First-principles data

[HSE06] tetragonal CoNi2Ga (space group P4/mmm), -1% uniaxial strain along [001] (remark: doubtful; without LO-TO splitting): highest zone-center phonon = 276 cm-1
[PET-MAD-S 1.6 (machine-learned potential)] FeRu3Ga12 (space group Amm2), +2.4% biaxial strain in the (001) plane: lowest optical phonon at the zone centre (negative if imaginary) = 56.99 cm⁻¹
[PBEsol] cubic VPtGa (space group F-43m): bulk modulus = 175 GPa
[HSE06+D3(BJ)] rhombohedral Cu2MoBr6 (space group R-3), -1.2% biaxial strain in the (0001) plane (remark: doubtful): theoretical band gap = 0.37 eV